Relaxed structures from a DFT study of BF3 adsorbed on fluorinated rutile SnO2(110), with 4.7 terminal F and 4.7 bridging F per nm²

They can include metastable forms and reference structures, such as a clean host or a free molecule. Learned potentials proposed many of the starting structures, and made any amorphous part.

A slab (BF27O84Sn48), relaxed in r2SCAN+rVV10 with the first 78 atoms held:
160
Lattice="11.7086 0 0 4.0184 10.9974 0 0 0 31" pbc="T T F"
F 2.622 1.834 5.001
F 5.241 3.667 5.001
F 7.865 5.499 5.001
F 10.487 7.33 5.001
F 13.108 9.16 5.001
F 4.019 10.996 5
F 7.162 0.92 5.77
F 9.783 2.751 5.77
F 12.404 4.586 5.769
F 3.317 6.419 5.77
F 5.939 8.251 5.77
F 8.559 10.085 5.769
Sn 11.705 0.003 6.897
Sn 2.618 1.837 6.897
Sn 5.239 3.67 6.898
Sn 7.86 5.502 6.898
Sn 10.481 7.336 6.897
Sn 13.102 9.168 6.897
O 9.626 0.186 7.003
O 4.697 1.655 7.011
O 12.247 2.019 7.004
O 7.318 3.487 7.01
O 3.159 3.853 7.006
O 9.939 5.321 7.011
O 5.781 5.686 7.006
O 12.559 7.154 7.012
O 8.402 7.519 7.005
O 3.473 8.987 7.01
O 11.023 9.352 7.005
O 6.094 10.82 7.011
Sn 5.851 0.004 7.1
Sn 8.472 1.837 7.101
Sn 11.093 3.67 7.098
Sn 13.714 5.503 7.1
Sn 4.627 7.336 7.1
Sn 7.248 9.169 7.099
O 7.161 0.921 8.353
O 9.782 2.755 8.352
O 12.402 4.587 8.352
O 3.316 6.42 8.352
O 5.937 8.254 8.352
O 8.558 10.087 8.352
O 11.704 0.006 8.982
O 2.617 1.838 8.983
O 5.239 3.671 8.984
O 7.86 5.503 8.984
O 10.481 7.336 8.983
O 13.102 9.17 8.983
Sn 1.308 0.92 10.277
Sn 3.929 2.753 10.277
Sn 6.55 4.586 10.278
Sn 9.171 6.419 10.278
Sn 11.792 8.252 10.277
Sn 14.413 10.085 10.277
O 9.217 0.771 10.363
Sn 7.162 0.921 10.416
O 5.106 1.071 10.364
O 11.839 2.604 10.364
Sn 9.783 2.753 10.415
O 7.727 2.903 10.363
O 2.751 4.437 10.364
Sn 12.404 4.586 10.414
O 10.348 4.736 10.364
O 5.373 6.27 10.362
Sn 3.317 6.42 10.415
O 12.969 6.569 10.362
O 7.994 8.103 10.363
Sn 5.938 8.252 10.415
O 3.882 8.402 10.363
O 10.614 9.936 10.362
Sn 8.559 10.085 10.415
O 6.503 10.235 10.362
O 11.706 0.004 11.594
O 2.618 1.837 11.595
O 5.239 3.671 11.595
O 7.86 5.504 11.595
O 10.482 7.336 11.595
O 13.102 9.169 11.594
O 7.16 0.924 12.452
O 9.783 2.757 12.453
O 12.402 4.588 12.453
O 3.316 6.421 12.453
O 5.937 8.254 12.453
O 8.556 10.087 12.453
Sn 11.704 0.005 13.632
Sn 2.617 1.838 13.632
Sn 5.239 3.672 13.632
Sn 7.86 5.505 13.633
Sn 10.482 7.338 13.634
Sn 13.101 9.17 13.634
O 9.649 0.156 13.679
O 4.673 1.688 13.686
O 12.27 1.987 13.682
O 7.295 3.522 13.686
O 3.183 3.82 13.683
O 9.916 5.355 13.69
O 5.804 5.653 13.683
O 12.537 7.188 13.686
O 8.426 7.487 13.683
O 3.449 9.021 13.687
O 11.045 9.32 13.678
O 6.07 10.853 13.689
Sn 5.849 0.004 13.766
Sn 8.473 1.839 13.766
Sn 11.094 3.671 13.773
Sn 13.714 5.504 13.77
Sn 4.627 7.337 13.771
Sn 7.248 9.169 13.773
O 7.164 0.919 15.057
O 9.783 2.748 15.067
O 12.406 4.583 15.065
O 3.317 6.418 15.063
O 5.942 8.249 15.064
O 8.564 10.083 15.066
O 11.696 0.016 15.696
O 2.614 1.842 15.695
O 5.238 3.674 15.694
O 7.858 5.508 15.696
O 10.478 7.349 15.698
O 13.093 9.181 15.695
Sn 1.306 0.923 16.949
Sn 3.926 2.759 16.946
Sn 6.547 4.591 16.947
Sn 9.171 6.422 16.948
O 5.085 1.109 17.03
O 11.858 2.573 17.05
O 7.699 2.936 17.035
O 2.773 4.408 17.044
O 10.324 4.771 17.034
O 5.394 6.24 17.045
O 12.943 6.6 17.03
Sn 11.791 8.255 16.959
O 3.864 8.438 17.025
Sn 14.413 10.087 16.951
O 6.479 10.27 17.03
O 9.228 0.738 17.066
Sn 7.156 0.93 17.132
Sn 3.313 6.426 17.149
O 8.018 8.075 17.05
O 10.643 9.915 17.061
Sn 9.781 2.756 17.154
Sn 12.403 4.589 17.151
Sn 5.937 8.255 17.151
Sn 8.557 10.089 17.153
F 11.708 0.005 18.276
F 2.621 1.837 18.276
F 5.24 3.67 18.276
F 7.86 5.501 18.276
F 10.48 7.332 18.278
F 13.143 9.12 18.259
F 9.752 2.777 19.05
F 12.397 4.592 19.048
F 3.31 6.432 19.046
F 5.934 8.262 19.047
F 8.538 10.13 19.049
F 7.105 0.991 19.052
F 11.333 9.593 20.179
F 13.197 10.897 20.285
B 11.948 10.667 20.654
F 7.389 0.358 21.625

A slab (BF27O84Sn48), relaxed in r2SCAN+rVV10 with the first 78 atoms held:
160
Lattice="11.7086 0 0 4.0184 10.9974 0 0 0 31" pbc="T T F"
F 2.622 1.834 5.001
F 5.241 3.667 5.001
F 7.865 5.499 5.001
F 10.487 7.33 5.001
F 13.108 9.16 5.001
F 4.019 10.996 5
F 7.162 0.92 5.77
F 9.783 2.751 5.77
F 12.404 4.586 5.769
F 3.317 6.419 5.77
F 5.939 8.251 5.77
F 8.559 10.085 5.769
Sn 11.705 0.003 6.897
Sn 2.618 1.837 6.897
Sn 5.239 3.67 6.898
Sn 7.86 5.502 6.898
Sn 10.481 7.336 6.897
Sn 13.102 9.168 6.897
O 9.626 0.186 7.003
O 4.697 1.655 7.011
O 12.247 2.019 7.004
O 7.318 3.487 7.01
O 3.159 3.853 7.006
O 9.939 5.321 7.011
O 5.781 5.686 7.006
O 12.559 7.154 7.012
O 8.402 7.519 7.005
O 3.473 8.987 7.01
O 11.023 9.352 7.005
O 6.094 10.82 7.011
Sn 5.851 0.004 7.1
Sn 8.472 1.837 7.101
Sn 11.093 3.67 7.098
Sn 13.714 5.503 7.1
Sn 4.627 7.336 7.1
Sn 7.248 9.169 7.099
O 7.161 0.921 8.353
O 9.782 2.755 8.352
O 12.402 4.587 8.352
O 3.316 6.42 8.352
O 5.937 8.254 8.352
O 8.558 10.087 8.352
O 11.704 0.006 8.982
O 2.617 1.838 8.983
O 5.239 3.671 8.984
O 7.86 5.503 8.984
O 10.481 7.336 8.983
O 13.102 9.17 8.983
Sn 1.308 0.92 10.277
Sn 3.929 2.753 10.277
Sn 6.55 4.586 10.278
Sn 9.171 6.419 10.278
Sn 11.792 8.252 10.277
Sn 14.413 10.085 10.277
O 9.217 0.771 10.363
Sn 7.162 0.921 10.416
O 5.106 1.071 10.364
O 11.839 2.604 10.364
Sn 9.783 2.753 10.415
O 7.727 2.903 10.363
O 2.751 4.437 10.364
Sn 12.404 4.586 10.414
O 10.348 4.736 10.364
O 5.373 6.27 10.362
Sn 3.317 6.42 10.415
O 12.969 6.569 10.362
O 7.994 8.103 10.363
Sn 5.938 8.252 10.415
O 3.882 8.402 10.363
O 10.614 9.936 10.362
Sn 8.559 10.085 10.415
O 6.503 10.235 10.362
O 11.706 0.004 11.594
O 2.618 1.837 11.595
O 5.239 3.671 11.595
O 7.86 5.504 11.595
O 10.482 7.336 11.595
O 13.102 9.169 11.594
O 7.16 0.924 12.452
O 9.783 2.757 12.453
O 12.402 4.588 12.453
O 3.316 6.421 12.453
O 5.937 8.254 12.454
O 8.555 10.087 12.453
Sn 11.704 0.005 13.633
Sn 2.617 1.839 13.632
Sn 5.238 3.672 13.632
Sn 7.86 5.505 13.633
Sn 10.481 7.338 13.633
Sn 13.101 9.171 13.634
O 9.648 0.156 13.678
O 4.673 1.688 13.686
O 12.269 1.987 13.682
O 7.295 3.522 13.686
O 3.183 3.82 13.683
O 9.916 5.355 13.689
O 5.804 5.653 13.683
O 12.537 7.188 13.687
O 8.425 7.487 13.682
O 3.449 9.021 13.687
O 11.045 9.32 13.679
O 6.07 10.853 13.689
Sn 5.849 0.004 13.766
Sn 8.473 1.839 13.766
Sn 11.093 3.671 13.773
Sn 13.714 5.504 13.771
Sn 4.627 7.337 13.771
Sn 7.248 9.169 13.773
O 7.163 0.918 15.057
O 9.783 2.748 15.067
O 12.406 4.582 15.064
O 3.317 6.418 15.063
O 5.941 8.249 15.065
O 8.564 10.083 15.067
O 11.694 0.014 15.697
O 2.614 1.842 15.695
O 5.237 3.674 15.694
O 7.857 5.509 15.695
O 10.475 7.35 15.697
O 13.094 9.182 15.695
Sn 1.305 0.923 16.948
Sn 3.925 2.759 16.947
Sn 6.546 4.591 16.947
Sn 9.17 6.422 16.949
O 5.084 1.108 17.031
O 11.857 2.572 17.05
O 7.699 2.937 17.031
O 2.773 4.407 17.044
O 10.323 4.771 17.032
O 5.393 6.24 17.044
O 12.942 6.599 17.027
O 8.017 8.075 17.05
Sn 11.79 8.254 16.955
O 3.862 8.438 17.028
Sn 14.412 10.088 16.955
O 6.479 10.27 17.032
O 9.227 0.738 17.065
Sn 7.155 0.93 17.133
Sn 3.312 6.426 17.149
O 10.643 9.915 17.065
Sn 9.78 2.757 17.153
Sn 12.402 4.589 17.151
Sn 5.936 8.255 17.151
Sn 8.557 10.089 17.153
F 11.709 0.005 18.277
F 2.62 1.837 18.275
F 5.239 3.669 18.276
F 7.859 5.501 18.276
F 10.479 7.333 18.277
F 13.138 9.117 18.259
F 9.749 2.784 19.049
F 12.397 4.593 19.047
F 3.308 6.431 19.046
F 5.934 8.262 19.048
F 8.543 10.127 19.049
F 7.107 1 19.052
F 11.387 9.639 20.238
F 13.254 10.943 20.233
B 12.019 10.723 20.658
F 7.502 0.444 21.631

A slab (BF27O84Sn48), relaxed in r2SCAN+rVV10 with the first 78 atoms held:
160
Lattice="11.7086 0 0 4.0184 10.9974 0 0 0 31" pbc="T T F"
F 2.622 1.834 5.001
F 5.241 3.667 5.001
F 7.865 5.499 5.001
F 10.487 7.33 5.001
F 13.108 9.16 5.001
F 4.019 10.996 5
F 7.162 0.92 5.77
F 9.783 2.751 5.77
F 12.404 4.586 5.769
F 3.317 6.419 5.77
F 5.939 8.251 5.77
F 8.559 10.085 5.769
Sn 11.705 0.003 6.897
Sn 2.618 1.837 6.897
Sn 5.239 3.67 6.898
Sn 7.86 5.502 6.898
Sn 10.481 7.336 6.897
Sn 13.102 9.168 6.897
O 9.626 0.186 7.003
O 4.697 1.655 7.011
O 12.247 2.019 7.004
O 7.318 3.487 7.01
O 3.159 3.853 7.006
O 9.939 5.321 7.011
O 5.781 5.686 7.006
O 12.559 7.154 7.012
O 8.402 7.519 7.005
O 3.473 8.987 7.01
O 11.023 9.352 7.005
O 6.094 10.82 7.011
Sn 5.851 0.004 7.1
Sn 8.472 1.837 7.101
Sn 11.093 3.67 7.098
Sn 13.714 5.503 7.1
Sn 4.627 7.336 7.1
Sn 7.248 9.169 7.099
O 7.161 0.921 8.353
O 9.782 2.755 8.352
O 12.402 4.587 8.352
O 3.316 6.42 8.352
O 5.937 8.254 8.352
O 8.558 10.087 8.352
O 11.704 0.006 8.982
O 2.617 1.838 8.983
O 5.239 3.671 8.984
O 7.86 5.503 8.984
O 10.481 7.336 8.983
O 13.102 9.17 8.983
Sn 1.308 0.92 10.277
Sn 3.929 2.753 10.277
Sn 6.55 4.586 10.278
Sn 9.171 6.419 10.278
Sn 11.792 8.252 10.277
Sn 14.413 10.085 10.277
O 9.217 0.771 10.363
Sn 7.162 0.921 10.416
O 5.106 1.071 10.364
O 11.839 2.604 10.364
Sn 9.783 2.753 10.415
O 7.727 2.903 10.363
O 2.751 4.437 10.364
Sn 12.404 4.586 10.414
O 10.348 4.736 10.364
O 5.373 6.27 10.362
Sn 3.317 6.42 10.415
O 12.969 6.569 10.362
O 7.994 8.103 10.363
Sn 5.938 8.252 10.415
O 3.882 8.402 10.363
O 10.614 9.936 10.362
Sn 8.559 10.085 10.415
O 6.503 10.235 10.362
O 11.706 0.004 11.594
O 2.618 1.837 11.595
O 5.239 3.671 11.595
O 7.86 5.504 11.595
O 10.482 7.336 11.595
O 13.102 9.169 11.594
O 7.16 0.923 12.452
O 9.783 2.757 12.453
O 12.402 4.588 12.453
O 3.316 6.421 12.453
O 5.937 8.254 12.454
O 8.555 10.087 12.453
Sn 11.704 0.005 13.633
Sn 2.617 1.838 13.632
Sn 5.238 3.671 13.632
Sn 7.86 5.505 13.633
Sn 10.481 7.338 13.634
Sn 13.101 9.17 13.634
O 9.648 0.156 13.678
O 4.673 1.688 13.686
O 12.27 1.987 13.682
O 7.295 3.522 13.686
O 3.183 3.82 13.683
O 9.916 5.355 13.689
O 5.804 5.653 13.683
O 12.537 7.188 13.687
O 8.426 7.486 13.682
O 3.449 9.021 13.687
O 11.045 9.32 13.679
O 6.07 10.853 13.689
Sn 5.849 0.004 13.766
Sn 8.473 1.839 13.766
Sn 11.093 3.671 13.773
Sn 13.714 5.504 13.771
Sn 4.627 7.337 13.771
Sn 7.248 9.169 13.773
O 7.163 0.918 15.057
O 9.784 2.748 15.067
O 12.406 4.582 15.064
O 3.317 6.418 15.063
O 5.941 8.249 15.065
O 8.564 10.083 15.067
O 11.695 0.014 15.697
O 2.614 1.842 15.695
O 5.236 3.674 15.694
O 7.857 5.508 15.695
O 10.476 7.349 15.697
O 13.094 9.182 15.695
Sn 1.305 0.922 16.948
Sn 3.925 2.758 16.947
Sn 6.546 4.591 16.947
Sn 9.17 6.422 16.949
O 5.084 1.108 17.031
O 11.857 2.572 17.05
O 7.699 2.936 17.031
O 2.773 4.407 17.044
O 10.323 4.771 17.032
O 5.393 6.239 17.045
O 12.942 6.599 17.028
Sn 11.79 8.254 16.955
O 3.862 8.438 17.028
Sn 14.412 10.087 16.955
O 6.479 10.27 17.032
O 9.227 0.738 17.065
Sn 7.155 0.929 17.132
Sn 3.312 6.425 17.149
O 8.017 8.074 17.05
O 10.643 9.915 17.065
Sn 9.78 2.757 17.153
Sn 12.402 4.588 17.151
Sn 5.936 8.255 17.151
Sn 8.557 10.088 17.154
F 11.708 0.005 18.277
F 2.62 1.837 18.276
F 5.24 3.669 18.276
F 7.86 5.5 18.276
F 10.479 7.333 18.277
F 13.138 9.117 18.259
F 9.749 2.783 19.049
F 12.397 4.593 19.047
F 3.308 6.431 19.046
F 5.934 8.261 19.048
F 8.543 10.127 19.049
F 7.107 1 19.052
F 11.389 9.64 20.239
F 13.256 10.945 20.231
B 12.021 10.726 20.658
F 7.504 0.447 21.63

A slab (BF27O84Sn48), relaxed in r2SCAN+rVV10 with the first 78 atoms held:
160
Lattice="11.7086 0 0 4.0184 10.9974 0 0 0 31" pbc="T T F"
F 2.622 1.834 5.001
F 5.241 3.667 5.001
F 7.865 5.499 5.001
F 10.487 7.33 5.001
F 13.108 9.16 5.001
F 4.019 10.996 5
F 7.162 0.92 5.77
F 9.783 2.751 5.77
F 12.404 4.586 5.769
F 3.317 6.419 5.77
F 5.939 8.251 5.77
F 8.559 10.085 5.769
Sn 11.705 0.003 6.897
Sn 2.618 1.837 6.897
Sn 5.239 3.67 6.898
Sn 7.86 5.502 6.898
Sn 10.481 7.336 6.897
Sn 13.102 9.168 6.897
O 9.626 0.186 7.003
O 4.697 1.655 7.011
O 12.247 2.019 7.004
O 7.318 3.487 7.01
O 3.159 3.853 7.006
O 9.939 5.321 7.011
O 5.781 5.686 7.006
O 12.559 7.154 7.012
O 8.402 7.519 7.005
O 3.473 8.987 7.01
O 11.023 9.352 7.005
O 6.094 10.82 7.011
Sn 5.851 0.004 7.1
Sn 8.472 1.837 7.101
Sn 11.093 3.67 7.098
Sn 13.714 5.503 7.1
Sn 4.627 7.336 7.1
Sn 7.248 9.169 7.099
O 7.161 0.921 8.353
O 9.782 2.755 8.352
O 12.402 4.587 8.352
O 3.316 6.42 8.352
O 5.937 8.254 8.352
O 8.558 10.087 8.352
O 11.704 0.006 8.982
O 2.617 1.838 8.983
O 5.239 3.671 8.984
O 7.86 5.503 8.984
O 10.481 7.336 8.983
O 13.102 9.17 8.983
Sn 1.308 0.92 10.277
Sn 3.929 2.753 10.277
Sn 6.55 4.586 10.278
Sn 9.171 6.419 10.278
Sn 11.792 8.252 10.277
Sn 14.413 10.085 10.277
O 9.217 0.771 10.363
Sn 7.162 0.921 10.416
O 5.106 1.071 10.364
O 11.839 2.604 10.364
Sn 9.783 2.753 10.415
O 7.727 2.903 10.363
O 2.751 4.437 10.364
Sn 12.404 4.586 10.414
O 10.348 4.736 10.364
O 5.373 6.27 10.362
Sn 3.317 6.42 10.415
O 12.969 6.569 10.362
O 7.994 8.103 10.363
Sn 5.938 8.252 10.415
O 3.882 8.402 10.363
O 10.614 9.936 10.362
Sn 8.559 10.085 10.415
O 6.503 10.235 10.362
O 11.706 0.004 11.594
O 2.618 1.837 11.595
O 5.239 3.671 11.595
O 7.86 5.504 11.595
O 10.482 7.336 11.595
O 13.102 9.169 11.594
O 7.161 0.923 12.454
O 9.779 2.755 12.453
O 12.402 4.59 12.451
O 3.317 6.424 12.453
O 5.936 8.254 12.454
O 8.558 10.087 12.453
Sn 11.705 0.006 13.633
Sn 2.617 1.839 13.634
Sn 5.237 3.671 13.634
Sn 7.859 5.505 13.633
Sn 10.481 7.337 13.632
Sn 13.102 9.171 13.632
O 9.649 0.155 13.681
O 4.673 1.689 13.688
O 12.269 1.988 13.678
O 7.294 3.522 13.69
O 3.182 3.822 13.678
O 9.915 5.354 13.686
O 5.803 5.653 13.682
O 12.537 7.188 13.686
O 8.425 7.486 13.682
O 3.449 9.021 13.689
O 11.046 9.319 13.682
O 6.07 10.854 13.687
Sn 5.851 0.006 13.771
Sn 8.472 1.838 13.774
Sn 11.091 3.67 13.765
Sn 13.715 5.505 13.765
Sn 4.627 7.337 13.773
Sn 7.247 9.17 13.771
O 7.165 0.917 15.065
O 9.789 2.751 15.067
O 12.406 4.584 15.056
O 3.317 6.414 15.066
O 5.94 8.248 15.064
O 8.56 10.084 15.064
O 11.699 0.019 15.697
O 2.608 1.851 15.695
O 5.228 3.681 15.697
O 7.856 5.509 15.695
O 10.479 7.34 15.694
O 13.099 9.175 15.695
Sn 6.547 4.589 16.949
Sn 9.167 6.425 16.947
Sn 11.788 8.258 16.947
Sn 14.412 10.089 16.948
Sn 1.305 0.923 16.955
O 5.086 1.107 17.027
Sn 3.927 2.757 16.955
O 7.702 2.939 17.031
O 10.326 4.775 17.03
O 12.941 6.603 17.031
O 8.015 8.074 17.045
O 3.857 8.437 17.031
O 10.635 9.906 17.045
O 6.475 10.266 17.027
O 9.241 0.744 17.05
O 11.866 2.584 17.065
O 2.76 4.404 17.065
Sn 12.397 4.596 17.132
O 5.391 6.239 17.05
Sn 8.554 10.092 17.15
Sn 7.16 0.924 17.151
Sn 9.78 2.758 17.153
Sn 3.314 6.423 17.153
Sn 5.935 8.255 17.151
F 11.703 0.002 18.277
F 2.654 1.786 18.259
F 5.242 3.672 18.277
F 7.862 5.504 18.276
F 10.482 7.335 18.276
F 13.102 9.167 18.275
F 7.157 0.931 19.048
F 9.764 2.797 19.049
F 3.283 6.449 19.049
F 5.929 8.26 19.047
F 8.55 10.098 19.046
F 12.347 4.666 19.051
F 0.895 2.301 20.228
F 2.761 3.606 20.239
B 1.525 3.384 20.657
F 12.728 4.096 21.63
